Computed values

[DFT-r2SCAN] MgPoO3 in R-3: mass per unit volume = 7.26 g/cm^3, ΔE vs. competing phases = 101 meV per atom, cohesive energy (E_coh) = 4.23 eV per atom